r2SCAN gives a (100)-oriented orthorhombic BFO surface (slab thickness = 5.5 Å) (remark: not the ground state; doubtful: the result may have an error that comes from the set-up or the analysis) a maximum site-projected spin moment of 3.859 Bohr magnetons.

optB88-vdW predicts that a Bi_Sb center in monoclinic AuSrSbTe3 in P21/m, #11 (1 in every 4 substituted) has a calculated widest band gap in the vicinity of the Fermi level of 0.305 eV and a calculated energy of the lowest unoccupied state relative to the highest occupied state of 0.305 eV.

PET-OMat-S+D3(BJ) (machine-learned potential) gives a Cd_Ti center in 1T-titanium(IV) sulfide in P-3m1, #164 (1 in every 9 substituted) an energy of substitution of 4.70 eV.

r2SCAN predicts that an Y_Zr center in monoclinic intermetallic ZrTiIr in C2/m, #12 (1 in every 12 substituted) has an a of 8.994 Å, a b-axis lattice constant of 5.394 Å, a length of lattice vector c of 5.528 Å, an average distance from the impurity site to the 16 nearest atoms of 3.180 Å and a relative change in volume per atom of 0.730 %.

SG4 predicts that a Pd_Ag center in tetragonal intermetallic Nb2MoRu4Ag in P4/mmm, #123 (1 in every 4 substituted) has an electronic DOS in a window of about ±0.4 eV centered on the Fermi energy of 0.939 states/eV per atom.

AM05 predicts that a (001)-oriented tetragonal caesium pertechnetate surface (slab thickness = 13.9 Å) has an ionisation energy of 6.98 eV.

HSE06 predicts that a Na_Mn center (next to 3 Al and 9 Mn) in rhombohedral Al8Mn5 (1 in every 10 substituted) (remark: doubtful) has a net spin magnetization integrated over the cell of 32.63 Bohr magnetons.

TPSS predicts that trigonal yttrium scandium nitride (YSc2N3) in P-3m1, #164 has an electronic DOS in a window of about ±0.4 eV centered on the Fermi energy of 0.037 states/eV per atom.

r2SCAN predicts that a neutral Sc_Zr center in tetragonal intermetallic MgScZr in P4/nmm, #129 (24-atom simulation cell, with respect to the elemental phases) has a formation enthalpy of 0.03 eV.

LDA predicts that a sheet of Sb6STe8 in Cm (2 layers) (remark: doubtful) has a conduction band minimum below the vacuum level of 4.89 eV.

r2SCAN predicts that Cd substituting for Au in Sc3PtAu2In3 in P31m (1 in 6) has an a of 7.645 Å, a length of lattice vector c of 3.589 Å, an average distance from the impurity site to the 9 nearest atoms of 2.978 Å and a relative change in volume per atom of 0.915 %.

r2SCAN+D3(BJ) gives monoclinic indium gallium aluminum telluride (InGa3Al2Te6) in Cm, #8 an orientationally averaged effective hole mass (harmonic average) of 0.502 m₀ and an energy of mixing ΔE_mix (reference states: Ga2AlTe3 and In2AlTe3, both in space group C2/m) of 0.878 meV/atom.

r2SCAN gives a neutral Ga vacancy (14-fold site) in CrRh4Ga3 in R-3m (32-atom cell, from the pure elements) a formation enthalpy of 2.59 eV.

PBEsol predicts that a C_O center (2-fold site) in trigonal barium vanadium oxide (Ba5V5O14) in P-3m1, #164 (1 in every 14 substituted) (remark: doubtful) has an energy of substitution of 6.13 eV.

PBEsol predicts that Sr4Zn2Sb3P in Cm has a volume of 29.3 Å^3/atom.

PBEsol predicts that the (100) surface of GdMnO3 in Pnma (11.1 Å film) (remark: not the ground state) has a net magnetization of 2.20 Bohr magnetons per atom.